Computed values

[HSE06 + one-dimensional multiphonon theory] monoclinic HfO2 in P21/c, Sc on Hf's site next to interstitial H, net spin 1 μB at charge -1 and 0 μB at charge -2 (remark: one charge is never the lowest (negative U); the pair isn't bound at some charges; one vibration describes it poorly; from an extrapolated curve; such values missed their lab check badly, and real capture can be far faster): σ_n(T = 300 K) for direct multiphonon capture of an electron at a defect of charge -1 = 4.5e-19 cm², σ_n(T = 150 K) for direct multiphonon capture of an electron at a defect of charge -1 = 1.1e-21 cm², σ_n(T = 450 K) for direct multiphonon capture of an electron at a defect of charge -1 = 8.7e-18 cm², electron capture coefficient C_n at 300 K by direct multiphonon capture, initial charge state -1 = 4.2e-12 cm³/s, E_a of the electron capture cross section around 300 K, defect initially in charge state -1 = 0.21 eV